Simulation summary

At the hybrid DFT (HSE06) level, trigonal Au₇Ni₂ [P3̄1m] shows a D(E) averaged from about 0.2 eV below to about 0.2 eV above EF of 0.384 states/eV per atom.

According to DFT (PBEsol), monoclinic Pb₃Ti₂SnO₉ [Cm] has a cell volume per atom of 12.8 A^3/atom.

At the SOGGA level, tetragonal Ca₂MgAuN [P4/mmm] shows a compression modulus of 67 GPa.

At the r²SCAN+rVV10 level, WSe2 [P-6m2] (at 1 GPa) shows a unit-cell edge length a of 3.293 Å, a unit cell dimension c of 20.01 Å, a mass density of 9.060 g cm⁻³, a nearest-neighbor distance averaged over all atoms of 2.530 Å, a shortest W–neighbor distance in the first coordination shell of 2.530 Å and a distance from tungsten to the furthest atom in its first coordination sphere of 2.531 Å. Experimentally, WSe2 (P63/mmc) at ambient pressure has a density of 9.2 g/cm³.

At the MACE-MPA-0 (machine-learned potential) level, orthorhombic NbPtSi [Imma] shows a softest optical mode frequency at q = 0 (negative if unstable) of -25.17 cm⁻¹.

According to DFT (LDA), beta-niobium hemicarbide (at 9 GPa) has a theoretical E_gap of 0.00 eV. Experimentally, NbC0.5 (alloy, orthorhombic) at ambient pressure has a band gap of 0 eV (a metal, no gap).

According to hybrid DFT (HSE06), monoclinic Fe₃Pd₂Ni [C2/m] (at 9 GPa) has a theoretical E_gap of 0.00 eV.

According to SevenNet-l3i5 (machine-learned potential), Ta4FeP [P4/mcc] (+1.2% biaxial strain in the (001) plane) has a cell volume per atom of 15.9 A^3/atom.

At the DFT (LDA) level, cubic dimagnesium germanide shows a threshold energy for strong absorption (10 per micrometer) of 1.599 eV, a R(589 nm) of 52.21 %, a refractive index at 589 nm of 5.833, a 589 nm extinction coefficient of 1.460, a refractive index at 193 nm of 0.417 and a 193 nm extinction coefficient of 2.086. When it is measured, the refractive index is 3.73.

At the rVV10 level, rhombohedral SnGeSeTe [R3m] (+3% [0001] uniaxial strain, lateral dimensions fixed) shows a ΔE vs. the undeformed cell of 2.919 meV per atom and a uniaxial stress (+ tensile, − compressive) of 1.020 GPa.

At the DFT (r2SCAN) level, monoclinic TaNb₂Co₂Al₇ [Cm] shows a cell volume per atom of 14.8 A^3/atom.

According to DFT (r2SCAN), monoclinic CdV₂Se₄ [C2/m] has a D(E) averaged from about 0.2 eV below to about 0.2 eV above EF of 0.468 states/eV per atom.

At the HSE06+D3(BJ) level, orthorhombic B₄NP₂As [Pmm2] (at 1 GPa) shows a theoretical E_gap of 0.00 eV.

According to r²SCAN+rVV10, trigonal SrPbZn₂O₂S₂ [P3m1] (under uniaxial strain of -1.2% in the [112̄0] direction) has a cell volume per atom of 19.0 A^3/atom.

According to DFT (PBEsol), tetragonal InAl₄N₂As₃ [I4̄m2] has an E_form of -0.42 eV atom⁻¹.

According to DFT (r2SCAN), monoclinic Ta₂IrNi₈ [C2/m] ((001) biaxial strain, ε = -0.75%) has a cell volume per atom of 11.9 A^3/atom.